r2SCAN meta-GGA gives the inversion domain boundary of the type IDB* on (10-10) in AlN [P63mc] (with 10×10²⁰ free holes per cm³) (remark: not checked against measurements) a fault energy per unit area of 234 mJ/m².
r2SCAN meta-GGA gives HfO2:Sr (Pca2₁, 3.12% cation-site substitution, 1.56% of O sites vacant for charge balance) (zero external stress, one Hf31SrO63 SQS supercell, one domain, index 1 for the long axis and 3 for the polar axis, pointing along P relative to fluorite) (remark: not checked against measurements) a 33 component of the piezoelectric stress tensor e of -1.26 C/m2, a 31 component of the piezoelectric stress tensor e of -1.74 C/m2, a 32 component of the piezoelectric stress tensor e of -1.54 C/m2, a 15 component of the piezoelectric stress tensor e of -0.31 C/m2 and a 24 component of the piezoelectric stress tensor e of 0.54 C/m2.
CCSD(T)//ωB97X-D3(BJ) gives the Br⁻ + InHBr⁺ ion-pair channel of gas-phase InHBr2 under electron impact (remark: not checked against measurements) a thermochemical onset at 0 K of 7.39 eV.
ωB97M-V/SMD//B3LYP-D4 with 12 explicit outer waters plus a DLPNO-CCSD(T) correction found without them gives the aqueous equilibrium [Sn(H2O)5]²⁺ + C2H3N3 ⇌ [Sn(C2H3N3)(H2O)3]²⁺ + 2 H2O (ligand, in any protonation state: 1,2,4-triazole) (remark: the same calculation in ωB97M-V/SMD missed its lab check; the method's mean absolute error on like measurements is 2.3 log units) a log10 of the association constant at 25 °C of 2.5.
ωB97M-V//ωB97X-D3(BJ) predicts that the H⁻ + Rh(PF3)3⁺ ion-pair channel of gas-phase RhH(PF3)3 under electron impact (remark: not checked against measurements) has a thermochemical onset at 0 K of 9.72 eV.
PBE0-D3(BJ)//ωB97X-D3(BJ) gives the gas-phase dissociation Ni(CO)3(NMe3) → Ni(CO)2(NMe3) + CO (remark: not checked against measurements) a bond cleavage energy at 0 K of 1.16 eV.
r2SCAN meta-GGA predicts that 1/3[1-100](0001) slip in BN [P6_3mc] (glide set) (remark: not checked against measurements) has an unstable stacking-fault energy, relaxed only along the normal of 3448 mJ/m², a position of the unstable stacking fault as a fraction of the slip vector (normal relaxation only) of 0.5, a peak restoring shear stress from the GSFE curve, normal-only relaxation of 77.48 GPa and a GSFE at full slip (normal relaxation only) of -236 mJ/m².
PBE0-D3(BJ) predicts that the gas-phase reaction Bi(NEt2)3 + NH3 → Bi(NH2)(NEt2)2 + HNEt2 has a magnitude of the imaginary frequency at the transition state of 1034 1/cm, a d(N-H) of the breaking bond in the transition state of 1.386 angstrom, a d(Bi-N) of the breaking bond in the transition state of 2.334 angstrom, a N-H distance of the forming bond at the TS of 1.209 angstrom and a Bi-N distance of the forming bond at the TS of 2.556 angstrom.
r2SCAN+rVV10 gives the reaction Ga (adatom) + Sb (top layer) → Ga (top layer) + Sb (adatom) (incorporation of an adatom) on clean Si(001)-2×1, with its top layer of Sb (computational cell spanning 2.36 nm^2) (remark: its k-points omit Γ, so the gap may be too wide) a calculated gap of the thin slab with its surface states (with Ga as an adatom) of 0.68 eV and a calculated gap of the thin slab with its surface states (with Ga in the top layer, and the Sb atom that it displaced as an adatom nearby) of 0.98 eV.
ωB97M-V//ωB97X-D3(BJ) gives the gas-phase dissociative ionization e⁻ + MoO2Cl(OMe) → MoO2(OMe)⁺ + Cl + 2 e⁻ (remark: not checked against measurements) a thermochemical onset at 0 K of 12.91 eV.
r2SCAN with HSE06 band edges predicts that In-site Bi (Bi(In)) in GaInZnO4 [R3m] (atoms exchanged with reservoirs of the pure elements) (remark: not checked against measurements) has a ΔH_f (E_F = E_VBM + E_g/2) of 2.02 eV and a thermodynamically stable charge state at E_F = E_VBM + E_g/2 of 1 e.
PBE0-D3(BJ)/SMD//B3LYP-D4 gives the aqueous cleavage of the Si-O bond of Si(OSiH3)2(NH2)-OSiH3 (a cluster model of silicon oxynitride) by H3PO4 (3 further explicit waters, etchant at 1 mol/L, an alternative to the lowest path found, associative path) (remark: this method missed its lab check) an activation free energy at 25 °C (largest rise from the reactants or any earlier minimum) of 55.0 kJ mol⁻¹.
optB88-vdW//rev-vdW-DF2 gives the reaction Ti(CH3CH(CH3)O)4(NH2)* → Ti(CH3CH(CH3)O)3(NH2)* + CH3CH(CH3)O* on N/Ti-terminated TiN(100) (remark: the same calculation in rev-vdW-DF2 missed its lab check) a barrier height from the adsorbed reactant to the transition state of 1.31 eV.
HSE06 on r2SCAN geometries gives an In atom (neighbours O at 2.11, 2.12, 2.16, 2.18, 2.27 and 2.54 Å; nearest metal In at 3.21 Å; 4.76 Å from the defect) at an O vacancy (charge +1; the missing O was bonded to 1 In and 2 Ga; nearest metals Ga at 1.9 Å, Ga at 2.0 Å, In at 2.5 Å, In at 2.9 Å and Ga at 3.2 Å) in amorphous In-Ga oxide (In:Ga = 1:1) (remark: a learned potential made the glass; it may ionize in a larger cell; this form is never the stable one in HSE06) a local s spin magnetization inside the PAW sphere of 0.005 electrons, a p component of the local spin magnetization in the PAW sphere of 0.003 electrons and an atomic d spin population ρ_d within the PAW radius of 0.001 electrons.
RPBE//rev-vdW-DF2 predicts that Ni(dmap)2 adsorbed on Ni-terminated δ-Ni2Si(100) (axes b < a < c) precovered with 5.1 I per nm² (1.57 nm² cell, dmap: 1-dimethylamino-2-propoxide) (remark: the same calculation in rev-vdW-DF2 missed its lab check on clean surfaces; it binds differently on the clean surface) has an E_ads − E_ads(clean surface), positive if weaker of 0.40 eV.
rev-vdW-DF2//r2SCAN+rVV10 predicts that methoxo(methyl)bis(methylcyclopentadienyl)hafnium adsorbed on a full inhibitor layer of butylphosphonic acid (bound by BuPO3H2 → PC4H10O3* + ½ H2; 5.7 per nm²), less one molecule per cell, on clean ruthenium (0001) surface (1.57 nm² periodic slab model) (remark: not checked against measurements; includes a rearrangement of the surface; the reference layer relaxed to a lower form) has a molecular adsorption energy (negative if bound) of -0.73 eV.
optB88-vdW//rev-vdW-DF2 gives CH3C(CH3)O/C49-TiSi2(021) (Si-terminated, a < c < b) (remark: the same calculation in rev-vdW-DF2 missed its lab check on binding energies; the surface itself rearranges) a Gibbs free energy change on adsorption (harmonic) at 200 °C and 10 Pa of -0.12 eV, a Gibbs free energy change on adsorption (harmonic) at 300 °C and 10 Pa of 0.17 eV and a Gibbs free energy change on adsorption (harmonic) at 400 °C and 10 Pa of 0.46 eV.
ωB97M-V//ωB97X-D3(BJ) predicts that the gas-phase dissociation ZrCl3(NHMe) → ZrCl2(NHMe) + Cl (remark: not checked against measurements) has a bond cleavage energy at 0 K of 4.99 eV.
r2SCAN + SOC gives Ni2TiSn [Fm-3m] (r2SCAN structure) (remark: the lattice has imaginary phonons at 295 K in one or more functionals) an areal ballistic conductance for transport normal to the (001) plane of 0.561 ×10¹⁵ S/m², an areal ballistic conductance for transport normal to the (110) plane of 0.575 ×10¹⁵ S/m² and an areal ballistic conductance for transport normal to the (111) plane of 0.599 ×10¹⁵ S/m².
GGA-PBEsol gives tetragonal (P42/nmc) HfO2:Sb with Sb at a cation-site fraction of 18.8% and compensating V_O at an O-site fraction of 4.69% (zero external stress, random alloy modelled by one Hf26Sb6O61 SQS) (remark: the same calculation in r2SCAN+rVV10 missed its lab check; the tetragonal cell is distorted, and is tetragonal only on average) a total energy relative to the ferroelectric orthorhombic phase (Pca21) of -12.9 meV per formula unit.
HSE06+rVV10 on r2SCAN+rVV10 geometries predicts that one Cu atom on free-standing monolayer 1T-PtSe2 with one Pt vacancy (remark: the same calculation in r2SCAN+rVV10 missed its lab check; a much deeper state that heals the lattice may be missing; a lower state that displaces an atom of the sheet isn't counted) has an E_b at the lowest-energy site, relative to the free atom (positive = bound) of 3.12 eV and an energy relative to an adatom on the pristine sheet at its deepest site of -1.40 eV.
B2GP-PLYP-D3(BJ)//ωB97X-D3(BJ) gives the reaction PtO(OH)2(g) → Pt(OH)2(g) + O(g) (remark: not checked against measurements; a ground state's spin is unsure) a bond cleavage energy at 0 K of 3.46 eV.
RPBE//rev-vdW-DF2 predicts that the reaction AlH2(EtCp)* → AlH2* + (EtCp)* on Al-terminated RuAl(100) (remark: this method puts whole depositions too far uphill) has a ΔE_rxn (species adsorbed separately) of 0.17 eV.
PBE0-D3(BJ)//ωB97X-D3(BJ) gives the reaction CrF3(g) + e⁻ → CrF2(g) + F⁻(g) (remark: not checked against measurements) a thermochemical onset at 0 K of 1.34 eV.